Simulation summary

## a shorted capacitor of polar (Pca21) HfO2 (001) between Ti-ended TiN(111) electrodes, 8 cation planes thick, rock-salt TiN strained to fit the film, abrupt single-domain model, polarization counted from cubic fluorite, with 1 O added for each outermost cation at its top interface
RPBE on r2SCAN+rVV10 geometries results
remark: not checked against measurements; such voltages were far off in lab checks, mostly with the wrong sign
built-in potential at zero displacement field (top minus bottom electron barrier): 0.00 V

## shorted capacitor of wurtzite Al0.67Sc0.33N (0001) on Pt(111) and under Hf-ended HfN(111), 8 cation planes thick, ordered alloy with zigzag chains of the rarer cation, fcc Pt and rock-salt HfN strained to fit the film, abrupt single-domain model
RPBE on r2SCAN+rVV10 geometries results
remark: not checked against measurements; a band edge may be pinned at the Fermi level; such voltages were far off in lab checks, mostly with the wrong sign
built-in potential at zero displacement field (top minus bottom electron barrier): -1.22 V

## short-circuited W(110)/Pca2_1-Hf0.5Zr0.5O2(001)/W(110) heterostructure, 8-cation-layer ordered-alloy film, bcc-W electrodes strained to the film lattice, monodomain, sharp interfaces, P relative to cubic fluorite, top interface with 1/2 extra H per terminal cation
PBEsol on r2SCAN+rVV10 geometries results
remark: not checked against measurements; such voltages were far off in lab checks, mostly with the wrong sign
built-in potential at zero displacement field (top minus bottom electron barrier): 0.02 V

## short-circuited Mo(110)/Pca2_1-Hf0.5Zr0.5O2(001)/Mo(110) heterostructure, 8 cation monolayers, chemically ordered alloy, epitaxially strained bcc Mo, ideal abrupt monodomain, nonpolar reference cubic fluorite, Ti substituted for the electrode metal in the plane next to the film at the top interface
TASK on r2SCAN+rVV10 geometries results
remark: not checked against measurements; a band edge is near the Fermi level in r2SCAN+rVV10, so carriers may spill into the film; electrons in the film probably pin an interface's barrier; such voltages were far off in lab checks, mostly with the wrong sign
built-in potential at zero displacement field (top minus bottom electron barrier): -1.07 V

## short-circuited TiN(111)/ZrO2(001)/TiN(111) capacitor with a polar Pca2_1 film and Ti-terminated electrodes, 8 cation planes thick, rock-salt TiN strained to fit the film, abrupt single-domain model, polarization counted from cubic fluorite, with 1/2 H added for each outermost cation at its top interface
LDA on r2SCAN+rVV10 geometries results
remark: not checked against measurements; a band edge is near the Fermi level in r2SCAN+rVV10, so carriers may spill into the film; electrons in the film probably pin an interface's barrier; such voltages were far off in lab checks, mostly with the wrong sign
built-in potential at zero displacement field (top minus bottom electron barrier): 0.04 V

## wurtzite Al0.67Sc0.33N(0001) thin-film capacitor with its top and bottom W(110) electrodes shorted together, 8 cation planes thick, ordered alloy with zigzag chains of the rarer cation, bcc W strained to fit the film, abrupt single-domain model, with 1/3 N added for each outermost cation at its top interface
RPBE on r2SCAN+rVV10 geometries results
remark: not checked against measurements; such voltages were far off in lab checks, mostly with the wrong sign
built-in potential at zero displacement field (top minus bottom electron barrier): 0.17 V

## short-circuited Ru(0001)/Pca2_1-Hf0.5Zr0.5O2(111)/Ru(0001) heterostructure, 6 cation planes thick, ordered alloy, hcp Ru strained to fit the film, single domain, polarization counted from cubic fluorite, with Ga in place of all the outermost cations and 1/2 O removed for each outermost cation at its top interface
RPBE on r2SCAN+rVV10 geometries results
remark: not checked against measurements; an interface reacted; such voltages were far off in lab checks, mostly with the wrong sign
built-in potential at zero displacement field (top minus bottom electron barrier): 0.43 V

## Pca2_1 Hf0.5Zr0.5O2(111) ferroelectric capacitor with Rh(111) electrodes under short-circuit boundary conditions, 6 cation planes thick, ordered alloy, fcc Rh strained to fit the film, abrupt single-domain model, polarization counted from cubic fluorite, with 1/2 N added for each outermost cation at its top interface
r2SCAN+rVV10 results
remark: not checked against measurements; such voltages were far off in lab checks, mostly with the wrong sign
built-in potential at zero displacement field (top minus bottom electron barrier): 0.38 V

## shorted capacitor of wurtzite Al0.67Sc0.33N (0001) on Pt(111) and under Nb-ended NbN(111), 8 cation planes thick, ordered alloy with zigzag chains of the rarer cation, fcc Pt and rock-salt NbN strained to fit the film, abrupt single-domain model
PBEsol on r2SCAN+rVV10 geometries results
remark: not checked against measurements; the top electrode is strained by up to 5.0%; a band edge is near the Fermi level in r2SCAN+rVV10, so carriers may spill into the film; such voltages were far off in lab checks, mostly with the wrong sign
built-in potential at zero displacement field (top minus bottom electron barrier): -1.09 V

## short-circuited TiN(111)/Hf0.5Zr0.5O2(001)/TiN(111) capacitor with a polar Pca2_1 film and Ti-terminated electrodes, 8 cation planes thick, ordered alloy, rock-salt TiN strained to fit the film, single domain, polarization counted from cubic fluorite, with Si in place of all the outermost cations at its top interface
RPBE on r2SCAN+rVV10 geometries results
remark: not checked against measurements; an interface reacted; such voltages were far off in lab checks, mostly with the wrong sign
built-in potential at zero displacement field (top minus bottom electron barrier): 0.45 V